Calculations on a Pb-for-Ge substitution (PbGe) in stannite-type Cu2GeS4Zn (1 out of 4) with DD-PBE0 yield a calculated widest band gap in the vicinity of the Fermi level of 0.614 eV and a calculated occupied-unoccupied gap of 0.614 eV. Experiment gives undoped Cu2GeS4Zn (stannite, I-42m) a band gap of 2.25 eV (300 K, direct).
With GW (G₀W₀@HSE06), we obtain for GeS2 (#122) a calculated widest band gap in the vicinity of the Fermi level of 4.359 eV and a calculated occupied-unoccupied gap of 4.359 eV. As measured, GeS2 (amorphous) has an optical gap of 3.2 eV (298 K, approximate).
Calculations on F2HNa (#58) with PBEsol+SOC yield a calculated widest band gap in the vicinity of the Fermi level of 7.099 eV and a calculated occupied-unoccupied gap of 7.099 eV.
Calculations on S (#145) with DFT (LDA) yield a calculated widest band gap in the vicinity of the Fermi level of 1.769 eV and a calculated occupied-unoccupied gap of 1.769 eV. When S (native sulfur, Fddd) is measured, the band gap is 2.6 eV (approximate).